DFT results

When AlFeZr [Imma] is calculated with r²SCAN with spin–orbit coupling, the μ₀M_spin is 0.34 T.
When PdCr2Se4 [Fd-3m] is calculated with r²SCAN with spin–orbit coupling, the μ₀M_spin is 0.42 T.